Calculated properties

Q: What does r2SCAN+U give for BaCr3La3O12Ti (space group Pmmm, orthorhombic)?
A: The maximum atomic magnetic moment μ_max is 2.33 Bohr magnetons, the magnetization is 0.00 T and the E(lowest non-FM order) − E(FM) is -95 meV per magnetic atom.

Q: What does r2SCAN give for C2GdLaRu6 (space group Fm-3m, cubic)?
A: The shear modulus G is 119 GPa and the modulus of elasticity is 302 GPa.

Q: What does r2SCAN give for AlH6Li2Na (space group P-1, triclinic)?
A: The magnetization M is 0.0 μ_B/atom.

Task: estimate the r2SCAN result for BiCa2O6Tl (space group P2_1/c, monoclinic).
Answer: theoretical VBM–CBM gap 1.1 eV

Task: estimate the r2SCAN result for Ge2LaPt3 (space group P6/mmm, hexagonal).
Answer: magnetization M 0.0 μ_B/atom

Task: estimate the rev-vdW-DF2 result for PbLuAuSe3 (space group Cmc21).
Answer: D_calc 8.54 g/cm³ and ΔE vs. competing phases 53 meV atom⁻¹

Task: estimate the r2SCAN result for Ni4Zn3Si (space group Im-3m).
Answer: D_calc 8.39 g/cm³, cohesive energy 3.77 eV per atom and N(EF) 0.544 per eV per atom

Q: What does r2SCAN+D4 give for SbH3 (space group P213)?
A: The theoretical VBM–CBM gap is 3.8 eV.

Task: estimate the r2SCAN result for HfPSc8 (space group P6_3/mmc, hexagonal).
Answer: D_calc 3.95 g/cm³, ΔE vs. competing phases 95 meV atom⁻¹, cohesive energy 4.46 eV per atom and N(EF) 0.68 per eV per atom

Task: estimate the PBE result for CaNi2Si (space group Pmmn, orthorhombic).
Answer: heat of formation -0.5 eV per atom

Task: estimate the r2SCAN+U result for double perovskite Ba2CdO6W.
Answer: mean atomic volume 15 A^3/atom

Q: What does r2SCAN give for PRuTi (space group Pnma, orthorhombic)?
A: The heat of formation is -1.1 eV per atom.

Q: What does r2SCAN+rVV10 give for CsThI3 (space group Imm2)?
A: The heat of formation is -1.3 eV per atom.

Q: What does r2SCAN give for F3Pb (space group R-3m, rhombohedral)?
A: The D_calc is 7.45 g/cm³, the ΔE vs. competing phases is 49 meV atom⁻¹ and the cohesive energy is 3.63 eV per atom.

Q: What does r2SCAN+U give for Na2Lu2FeO5 (space group C2/m)?
A: The D_calc is 6.82 g/cm³ and the ΔE vs. competing phases is 35 meV atom⁻¹.

Task: estimate the PBE result for LaYAl2O6 (space group Pmc21).
Answer: theoretical smallest valence-to-conduction band separation at the same k-point 4.86 eV

Q: What does r2SCAN give for Ba2IrO6Y (space group Fm-3m, cubic)?
A: The theoretical VBM–CBM gap is 0.0 eV.

Task: estimate the optB86b-vdW result for BiLiO2 (space group P4mm, tetragonal).
Answer: theoretical VBM–CBM gap 1.6 eV

Task: estimate the HSE06 result for STl2 (space group P31m, trigonal).
Answer: theoretical VBM–CBM gap 1.4 eV
Experiment gives STl2 (R-3) a band gap of 1.2 eV.

Task: estimate the HSE06 result for I3NNa2Sr2 (space group R-3m, rhombohedral).
Answer: theoretical smallest valence-to-conduction band separation at the same k-point 2.94 eV

Task: estimate the r2SCAN+rVV10 result for RbTiF5 (space group I4/mmm).
Answer: magnetization M 0.0 μ_B/atom

Q: What does r2SCAN give for GaN4PZn2 (space group I-4, tetragonal)?
A: The D_calc is 5.63 g/cm³ and the cohesive energy is 4.14 eV per atom.

Q: What does PBE give for AsMgNa5Si (space group Pmmn, orthorhombic)?
A: The mean atomic volume is 25 A^3/atom.

Task: estimate the r2SCAN result for H4K2Ni (space group I4/mmm, tetragonal).
Answer: magnetization M 0.0 μ_B/atom